[HSE06-D3(BJ)//r2SCAN+rVV10 with a CCSD(T) cluster correction] amorphous SiO2 surface bearing 4.1 OH per square nanometer, etch step (*O)Si(OH)3 + H2O(g) → *OH + Si(OH)4(g) (H2O breaking the last Si-O back bond; once the site has reacted with 2 H2O), at the Si that starts bonded to O at 1.62, O at 1.63, O at 1.63 and O at 1.63 Å, whose 1.63 Å bond breaks, 1.45 nm² cell (remark: not checked against measurements; one patch of a glass that a learned potential made; one site of one small amorphous model; the surface is metastable, as it has a lower form): adsorption energy E_ads before reaction (negative = exothermic) = -0.62 eV, reaction energy ΔE_r (free reactants → free products) = 0.82 eV, energy of reaction from infinitely separated reactants to surface-bound products prior to desorption = 0.07 eV, desorption energy of the gas-phase product = 0.75 eV
[HSE06-D3(BJ)//r2SCAN+rVV10 with a CCSD(T) cluster correction] H/Si(111) at a coverage of one H on every top-layer Si atom, etch step (*Si)GeF3 + H2O(g) → *SiH + GeF3(OH)(g) (H2O breaking the last Ge-Si back bond), 1.15 nm² cell (remark: not checked against measurements): adsorption energy E_ads before reaction (negative = exothermic) = -0.23 eV, reaction energy ΔE_r (free reactants → free products) = 0.47 eV, energy of reaction from infinitely separated reactants to surface-bound products prior to desorption = 0.20 eV, desorption energy of the gas-phase product = 0.27 eV